First-principles data

reaction Ru(Me-amd)2(CO)2* → Ru(Me-amd)2(CO)* + CO* on Ru(0001) precovered with 3.8 NH per nm², 1.59 nm² cell, Me-amd: N,N'-dimethylacetamidinate
functional: RPBE//rev-vdW-DF2
remark: the reactant is unbound in this method, so this means little
activation barrier from the adsorbed reactant: 0.36 eV

the reaction CH3CH2OH* → CH3CH2O* + H* on Rh(111) precovered with 1.9 (MeCp) per nm², 1.57 nm² cell
functional: optB88-vdW//rev-vdW-DF2
remark: the same calculation in rev-vdW-DF2 missed its lab check on clean surfaces' barriers
activation barrier from the adsorbed reactant: 0.64 eV
reverse activation barrier from the separately adsorbed products: 0.75 eV

reaction Mo(N(CH3)2)4* → Mo(N(CH3)2)3* + N(CH3)2* on Mo(321) precovered with 5.4 Si per nm², slab area 1.67 × 10⁻¹⁴ cm² per cell
functional: r²SCAN+rVV10//rev-vdW-DF2
remark: the same calculation in rev-vdW-DF2 missed its lab check on clean surfaces' barriers; the barrier may be too high, as the path starts above the reactants' lowest state; only an estimate, as no saddle converged
activation barrier from the adsorbed reactant: 0.63 eV
energy of the transition state relative to the gas-phase reactant: -0.81 eV

the reaction Ir(C2H4)2(acac)* → Ir(C2H4)2* + acac* on Ir(111) precovered with 6.2 CH3 per nm², 1.61 nm² cell, acac: acetylacetonate
functional: rev-vdW-DF2
remark: this method missed its lab check on clean surfaces' barriers
activation barrier from the adsorbed reactant: 1.41 eV
energy of the transition state relative to the gas-phase reactant: 0.69 eV

AlFI2_ads → AlI2_ads + F_ads on aluminum-terminated NiAl(100)
functional: r²SCAN+rVV10//rev-vdW-DF2
remark: the same calculation in rev-vdW-DF2 missed its lab check
activation barrier from the adsorbed reactant: 0.49 eV
energy of the transition state relative to the gas-phase reactant: -2.67 eV

CCHNH* dissociation to CCHN* + H* on the CoSi2(110) surface exposing both Co and Si
functional: RPBE//rev-vdW-DF2
activation barrier from the adsorbed reactant: 1.28 eV